Calculations on a neutral vacancy on the N sublattice (site 1 of 4) in GaAl5N4P2 in P3m1 (calculated in a cell of 36 atoms) with HSE (remark: doubtful) yield a total magnetic moment per cell of 1 Bohr magnetons.
With GGA-PBEsol, we obtain for ordered K0.5Na2.5As in Immm a cell parameter a of 4.916 Å, a lattice constant b of 8.980 Å, a c lattice constant of 11.05 Å, a density of 2.069 g/cm3, a nearest-neighbor distance averaged over all atoms of 2.996 Å and an average distance from K to its 8 nearest neighbors of 3.694 Å.
Calculations on neutral Ni on the Pt site in FeCoPtNi in I-4m2 (calculated in a cell of 32 atoms) with r²SCAN yield a mean outward NN displacement Δr around the defect of -0.052 Å and a largest displacement of a host atom of 0.060 Å.
With PET-OMAD-S (machine-learned potential), we obtain for PtAgBi2 in P-3m1 an atomic volume of 23.8 A^3/atom.
Calculations on a neutral vacancy on the Ge sublattice (site 5 of 5) in ordered GeSe0.4Te0.6 in Cm (vs. pure elements, 30 atoms/cell) with GGA-PBEsol yield a defect formation energy of 0.61 eV.
Calculations on the (001) surface of Ir4Al in I4/m (9.6 Å film) with optPBE-vdW yield a workfunction of 5.42 eV.
Calculations on Os-site Fe in GdOs2Si2 in I4/mmm (site fraction 1/10) with HSEsol yield a DOS within ~0.4 eV of E_F of 0.352 states/eV per atom, a spin polarization near E_F of -5.80 %, a total magnetic moment per cell of 37.78 Bohr magnetons and a largest on-site spin moment of 7.111 Bohr magnetons.
With r²SCAN, we obtain for a neutral native O interstitial in Sr4RuFe3O12 in P4/mmm (calculated in a cell of 40 atoms) a spin polarization near E_F of 46.47 % and a largest on-site spin moment of 3.681 Bohr magnetons.
With LDA, we obtain for a neutral vacancy on the Ti sublattice (site 2 of 2) in TiSi2C3 in Cm (vs. pure elements, 48 atoms/cell) (remark: doubtful: it includes the strain energy of another functional's geometry) a defect formation energy of 6.28 eV.
Calculations on a Fe2Co3Ga(10-10) slab in P-3m1 (d_slab = 3.4 Å) with GGA-PBEsol yield a workfunction of 4.45 eV.
Calculations on a neutral In vacancy (site 5 of 5) in In4As3Sb in P1 (32-atom cell) with HSE yield a calculated largest eigenvalue gap in the neighborhood of the Fermi level of 0.342 eV.
With vdW-DF3-opt1, we obtain for a neutral vacancy on the Te sublattice in ordered CdSe0.75Te0.25 in P-4m2 (vs. pure elements, 32 atoms/cell) (remark: doubtful: it includes the strain energy of another functional's geometry) a defect formation energy of 2.56 eV.